Simulation summary

| Compound | Space group | System | Theory | Remark | Result |
|---|---|---|---|---|---|
| ordered K0.25Na0.75Au2 | P3m1, No. 156 | - | DFT-PBE | - | density of states within about 0.4 eV of the Fermi energy 0.240 states/eV per atom; ΔH_mix relative to KAu2 (P63/mmc) and NaAu2 (P63/mmc) 7.810 meV/atom |
| TaNSe | P2_1/c, No. 14 | - | DFT-PBEsol | - | density of states within about 0.4 eV of the Fermi energy 0.148 states/eV per atom |
| BeIBr | Ima2, No. 46 | - | HSE06@PBE | - | calculated electronic band gap 5.44 eV |
| TaMo3S6Se2 | Pm | N substituting for S (site 2 of 6), 1 in 12 | r²SCAN+D3(BJ) | doubtful | density of states within about 0.4 eV of the Fermi energy 0.209 states/eV per atom |
| Co3Al8 | C2/m | (100) surface, 12.1 Å film | DFT-r2SCAN | doubtful: it includes the strain energy of another functional's geometry | surface energy γ 1.24 J m-2 |
| Ge7C | P3m1, No. 156 | P at the Ge position (site 5 of 7), 1-in-28 replacement | GFN1-xTB (tight binding) | doubtful: the cells may differ in a second way, such as a distortion that only some of them made, so their differences needn't come from the stated change | density of states within about 0.4 eV of the Fermi energy 0.208 states/eV per atom |
| MnZnTe2 | R3m, No. 160 | (11-20) face, 6.5 Å thick | DFT-PBE | not the ground state | magnetic moment 1.25 Bohr magnetons per atom |
| Sc2AlN3 | I4/mmm, No. 139 | (001) face, 19.6 Å thick | DFT (LDA) | doubtful: it includes the strain energy of another functional's geometry | surface energy γ 1.25 J m-2 |
| ordered In0.5Al0.5N | Pna2_1, No. 33 | - | DFT-r2SCAN | - | formation energy -0.90 eV atom⁻¹ |
| Pb3C2Ge | P3m1, No. 156 | B at the C position (site 2 of 2), dopant: B, 25% | LDA (VWN) | - | density of states within about 0.4 eV of the Fermi energy 0.250 states/eV per atom |
| VGe2 | P6_222, No. 180 | (0001) face, 10.9 Å thick | DFT (LDA) | - | magnetic moment 0.16 Bohr magnetons per atom |
| ordered In0.25Al0.75N | P3m1, No. 156 | - | DFT-r2SCAN | - | cell volume per atom 11.6 Å³/atom |
| PdAl | - | (001) film, about 7 Å thick | RPBE | - | density of states within about 0.2 eV of the Fermi energy 0.308 states/eV per atom |
| ScCu2InO4 | P-3m1, No. 164 | - | DFT-PBE | doubtful | mean electronic dielectric constant ε_∞ 5.643 |
| Hf2Cd | I4/mmm | - | revPBE+SOC | - | density of states within about 0.2 eV of the Fermi energy 0.700 states/eV per atom; avg. Fermi velocity v_F 3.210 10⁵ m/s |
| TlAlF4 | I4/mcm, No. 140 | O at the F position (1-fold site), 1-in-16 replacement | HSE06@PBE | doubtful | net μ_spin per cell 1 Bohr magnetons |